Computed values

monoclinic hafnium oxide [P21/c, No. 14], Zr_Hf–V_O center, q = -2, 4-fold coordinated O site, host O–Hf bond lengths 2.14–2.25 Å
functional: DFT (r2SCAN)
remark: such values missed their lab check; the ground state's spin is unsure
O 1s BE(defective) − BE(pristine), initial state only, single atom, higher-valued of 2 kinds of site at 3.1 Å from the defect centre: -0.42 eV
initial-state EB(defective) − EB(pristine) for O 1s, averaged over 2 atoms 3.2 Å from the defect center: -0.33 eV
O 1s XPS binding energy shift from the pristine host (initial-state approximation, one atom 3.4 Å away from the defect center): -0.46 eV
O 1s XPS binding energy shift from the pristine host (initial-state approximation, one atom 3.8 Å away from the defect center): -0.30 eV
O 1s XPS binding energy shift from the pristine host (initial-state approximation, one atom 4.3 Å away from the defect center): -0.54 eV

magnesium oxide, Pt_Mg, charge state -2
functional: DFT (r2SCAN)
remark: such values missed their lab check
initial-state EB(defective) − EB(pristine) for O 1s, averaged over 2 atoms 2.0 Å from the defect center: -1.02 eV
initial-state EB(defective) − EB(pristine) for O 1s, averaged over 2 atoms 2.6 Å from the defect center: -1.65 eV
initial-state EB(defective) − EB(pristine) for O 1s, averaged over 2 atoms 3.0 Å from the defect center: -1.48 eV
initial-state EB(defective) − EB(pristine) for O 1s, averaged over 2 atoms 3.1 Å from the defect center: -0.84 eV

cubic yttrium oxide [Ia-3, No. 206], Si_Y–V_Y center, q = -2, 6-fold coordinated Y site, host Y–O bond lengths 2.25–2.33 Å
functional: DFT (r2SCAN)
remark: such values missed their lab check
O 1s XPS binding energy shift from the pristine host (initial-state approximation, one atom 3.4 Å away from the defect center): -0.95 eV
O 1s XPS binding energy shift from the pristine host (initial-state approximation, one atom 3.6 Å away from the defect center): 0.33 eV
O 1s XPS binding energy shift from the pristine host (initial-state approximation, one atom 3.8 Å away from the defect center): -0.96 eV
O 1s XPS binding energy shift from the pristine host (initial-state approximation, one atom 4.3 Å away from the defect center): -1.27 eV
O 1s XPS binding energy shift from the pristine host (initial-state approximation, one atom 4.6 Å away from the defect center): -1.12 eV

monoclinic zirconia, Cr_Zr, charge state +2
functional: DFT (r2SCAN)
remark: such values missed their lab check; metastable, as the same atoms form a lower defect; the ground state's spin is unsure
O 1s XPS binding energy shift from the pristine host (initial-state approximation, one atom 2.9 Å away from the defect center): -0.29 eV
initial-state ΔEB(O 1s), defective minus perfect crystal, for a single atom 3.6 Å from the defect centre (lower signed value of 2 site types there): 0.28 eV
oxygen 1s initial-state chemical shift in binding energy, referenced to the perfect lattice and averaged over the 2 atoms in the higher-valued of 2 distinct sets lying 3.6 Å from the centre of the defect: 0.42 eV
O 1s XPS binding energy shift from the pristine host (initial-state approximation, one atom 4.2 Å away from the defect center): 0.55 eV

rutile GeO2 [P42/mnm], F on O's site next to Ga on Ge's site, charge 0
functional: DFT (r2SCAN)
remark: such values missed their lab check
O 1s XPS binding energy shift from the pristine host (initial-state approximation, one atom 1.9 Å away from the defect center): -0.14 eV
initial-state EB(defective) − EB(pristine) for O 1s, averaged over 2 atoms 2.1 Å from the defect center: -0.33 eV
O 1s XPS binding energy shift from the pristine host (initial-state approximation, one atom 2.3 Å away from the defect center): -0.49 eV
Ge 2p XPS binding energy shift from the pristine host (initial-state approximation, one atom 2.3 Å away from the defect center): 0.29 eV
Ge 2p XPS binding energy shift from the pristine host (initial-state approximation, one atom 2.8 Å away from the defect center): 0.33 eV
initial-state O 1s core-level binding energy shift relative to pristine bulk for an atom 2.9 Å from the defect center (3rd highest value among 3 inequivalent site types at that distance): -0.46 eV

rutile (titanium dioxide), Sc_Ti, charge state -1
functional: DFT (r2SCAN)
remark: such values missed their lab check
initial-state O 1s core-level binding energy shift relative to the pristine crystal, averaged over 4 atoms at 2.1 Å from the defect center (lower value of 2 inequivalent site types at that distance): -0.23 eV
oxygen 1s initial-state chemical shift in binding energy, referenced to the perfect lattice and averaged over the 2 atoms in the higher-valued of 2 distinct sets lying 2.1 Å from the centre of the defect: -0.15 eV
initial-state EB(defective) − EB(pristine) for O 1s, averaged over 4 atoms 3.5 Å from the defect center: 0.00 eV

α-Al2O3 [R-3c], Ge on Al's site next to La on Al's site, charge +1
functional: DFT (r2SCAN)
remark: such values missed their lab check
initial-state EB(defective) − EB(pristine) for O 1s, averaged over 3 atoms 1.6 Å from the defect center: 0.61 eV
initial-state EB(defective) − EB(pristine) for O 1s, averaged over 3 atoms 2.8 Å from the defect center: -0.03 eV
initial-state EB(defective) − EB(pristine) for O 1s, averaged over 3 atoms 3.0 Å from the defect center: 0.93 eV
initial-state EB(defective) − EB(pristine) for O 1s, averaged over 3 atoms 4.2 Å from the defect center: 0.60 eV

β-gallium oxide [C2/m, No. 12], Mg_Ga–S_O center, q = +3, sites: O (3 Ga at 1.84–1.94 Å) and Ga (6 O at 1.94–2.07 Å)
functional: DFT (r2SCAN)
remark: such values missed their lab check
O 1s BE(defective) − BE(pristine), initial state only, single atom, higher-valued of 2 kinds of site at 3.1 Å from the defect centre: 1.14 eV
initial-state ΔEB(O 1s), defective minus perfect crystal, for a single atom 3.3 Å from the defect centre (lower signed value of 2 site types there): 0.76 eV
O 1s BE(defective) − BE(pristine), initial state only, single atom, higher-valued of 2 kinds of site at 3.3 Å from the defect centre: 1.03 eV
O 1s XPS binding energy shift from the pristine host (initial-state approximation, one atom 3.6 Å away from the defect center): 1.19 eV

ordered Hf0.5Zr0.5O2 [Pc, No. 7], Si_Hf–Ta_Hf center, polar orthorhombic phase, alternating Hf/Zr (001) layers, charge state +1
functional: DFT (r2SCAN)
remark: such values missed their lab check
O 1s XPS binding energy shift from the pristine host (initial-state approximation, one atom 1.3 Å away from the defect center): -0.23 eV
O 1s XPS binding energy shift from the pristine host (initial-state approximation, one atom 1.5 Å away from the defect center): -0.02 eV
O 1s XPS binding energy shift from the pristine host (initial-state approximation, one atom 2.1 Å away from the defect center): 0.32 eV
initial-state ΔEB(O 1s), defective minus perfect crystal, for a single atom 2.5 Å from the defect centre (lower signed value of 2 site types there): 0.27 eV
O 1s BE(defective) − BE(pristine), initial state only, single atom, higher-valued of 2 kinds of site at 2.5 Å from the defect centre: 0.63 eV
initial-state ΔEB(O 1s), defective minus perfect crystal, for a single atom 2.9 Å from the defect centre (lower signed value of 2 site types there): -0.27 eV

zircon-type hafnium silicate, La_Hf–P_Si center, charge state -2
functional: DFT (r2SCAN)
remark: such values missed their lab check
initial-state ΔEB(O 1s), defective minus perfect crystal, for a single atom 4.6 Å from the defect centre (lower signed value of 2 site types there): -0.93 eV
O 1s BE(defective) − BE(pristine), initial state only, single atom, higher-valued of 2 kinds of site at 4.6 Å from the defect centre: -0.72 eV

α-beryllium oxide, F_O–F_O center, charge state -2
functional: DFT (r2SCAN)
remark: such values missed their lab check
O 1s BE(defective) − BE(pristine), initial state only, single atom, higher-valued of 2 kinds of site at 3.5 Å from the defect centre: -1.14 eV

rhombohedral LaAlO3 [R-3c], Mg on Al's site next to a vacancy of O, charge +1
functional: DFT (r2SCAN)
remark: such values missed their lab check
initial-state O 1s core-level binding energy shift relative to the pristine crystal, averaged over 2 atoms at 2.1 Å from the defect center (lower value of 2 inequivalent site types at that distance): -0.06 eV
oxygen 1s initial-state chemical shift in binding energy, referenced to the perfect lattice and averaged over the 2 atoms in the higher-valued of 2 distinct sets lying 2.1 Å from the centre of the defect: 0.01 eV
O 1s XPS binding energy shift from the pristine host (initial-state approximation, one atom 2.9 Å away from the defect center): -0.10 eV
O 1s XPS binding energy shift from the pristine host (initial-state approximation, one atom 3.2 Å away from the defect center): 0.41 eV
initial-state ΔEB(O 1s), defective minus perfect crystal, for a single atom 3.3 Å from the defect centre (lower signed value of 2 site types there): 0.39 eV
O 1s BE(defective) − BE(pristine), initial state only, single atom, higher-valued of 2 kinds of site at 3.3 Å from the defect centre: 0.47 eV

hexagonal La2O3 [P-3m1], Hf on La's site next to Zr on La's site, charge 0, on the O site with 4 La at 2.37 to 2.45 Å
functional: DFT (r2SCAN)
remark: such values missed their lab check
O 1s XPS binding energy shift from the pristine host (initial-state approximation, one atom 4.0 Å away from the defect center): 0.40 eV
O 1s XPS binding energy shift from the pristine host (initial-state approximation, one atom 4.4 Å away from the defect center): 0.34 eV

alpha-quartz silica [P3221, No. 154], Mg_Si–Zr_Si center, charge state -2
functional: DFT (r2SCAN)
remark: such values missed their lab check
O 1s XPS binding energy shift from the pristine host (initial-state approximation, one atom 1.0 Å away from the defect center): -3.75 eV
O 1s XPS binding energy shift from the pristine host (initial-state approximation, one atom 2.2 Å away from the defect center): -3.70 eV
O 1s XPS binding energy shift from the pristine host (initial-state approximation, one atom 2.6 Å away from the defect center): -2.39 eV
O 1s XPS binding energy shift from the pristine host (initial-state approximation, one atom 2.7 Å away from the defect center): -3.87 eV
O 1s XPS binding energy shift from the pristine host (initial-state approximation, one atom 3.0 Å away from the defect center): -2.23 eV
O 1s XPS binding energy shift from the pristine host (initial-state approximation, one atom 3.1 Å away from the defect center): -3.81 eV

bixbyite In2O3 [Ia-3], Al on In's site next to Hf on In's site, charge +1, on the In site with 6 O at 2.18 Å and the In site with 6 O at 2.13 to 2.23 Å
functional: DFT (r2SCAN)
remark: such values missed their lab check
O 1s XPS binding energy shift from the pristine host (initial-state approximation, one atom 0.8 Å away from the defect center): 0.23 eV
O 1s XPS binding energy shift from the pristine host (initial-state approximation, one atom 2.4 Å away from the defect center): 0.09 eV
initial-state ΔEB(O 1s), defective minus perfect crystal, for a single atom 2.5 Å from the defect centre (lower signed value of 2 site types there): 0.39 eV
O 1s BE(defective) − BE(pristine), initial state only, single atom, higher-valued of 2 kinds of site at 2.5 Å from the defect centre: 0.50 eV
O 1s XPS binding energy shift from the pristine host (initial-state approximation, one atom 2.6 Å away from the defect center): 0.06 eV
O 1s XPS binding energy shift from the pristine host (initial-state approximation, one atom 2.9 Å away from the defect center): 0.12 eV